{"formula": "palladium diselenide (PdSe2)", "sg": "P2_1/c, No. 14", "xc": "rVV10", "minimum distance from Pd to its nearest neighbors [Å]": 2.512, "maximum first-shell Pd–neighbour separation r_max [Å]": 2.516}
{"formula": "Pd2Cu2Sn", "sg": "C2/m, No. 12", "case": "+3% biaxial strain in the (001) plane", "xc": "r2SCAN", "remark": "doubtful: two programs disagree under PBEsol", "minimum distance from Pd to its nearest neighbors [Å]": 2.676}
{"formula": "Zr3PdSi3", "sg": "C2/m, No. 12", "xc": "r2SCAN", "minimum distance from Pd to its nearest neighbors [Å]": 2.383, "maximum first-shell Pd–neighbour separation r_max [Å]": 2.510}
{"formula": "PdNb2Te6", "sg": "C2/m, No. 12", "xc": "r2SCAN+rVV10", "minimum distance from Pd to its nearest neighbors [Å]": 2.622, "maximum first-shell Pd–neighbour separation r_max [Å]": 2.640}
{"formula": "Pd2PtC2", "sg": "C2", "xc": "r2SCAN", "minimum distance from Pd to its nearest neighbors [Å]": 2.032, "maximum first-shell Pd–neighbour separation r_max [Å]": 2.207}
{"formula": "HfTi2PdNi3P4", "sg": "Pm, No. 6", "case": "+2% biaxial strain in the (001) plane", "xc": "r2SCAN", "remark": "doubtful", "minimum distance from Pd to its nearest neighbors [Å]": 2.410}
{"formula": "MnCoPd2Ni8", "sg": "P-1, No. 2", "case": "+2.4% biaxial strain in the (001) plane, other dimensions held", "xc": "r2SCAN", "remark": "doubtful: the cells may be in different spin or electronic states, so their differences needn't come from the stated change", "minimum distance from Pd to its nearest neighbors [Å]": 2.528}
{"formula": "CrPd2", "sg": "P2_1/m, No. 11", "xc": "PBEsol", "minimum distance from Pd to its nearest neighbors [Å]": 2.639, "maximum first-shell Pd–neighbour separation r_max [Å]": 2.769}